Simulation summary

nitrogen incorporated in place of oxygen in the amorphous InGaZnO4 network, oxygen site, original nearest neighbors: Ga 1.89 Å, Zn 1.95 Å, In 2.12 Å; HISS (remark: a learned potential made the glass; not checked against measurements, and a related check on crystals missed; a single hole may be bound too weakly; one site in one model); (0/-1) thermodynamic transition level below the conduction band edge 1.14 eV; (0/-1) thermodynamic transition level above the valence band edge 2.16 eV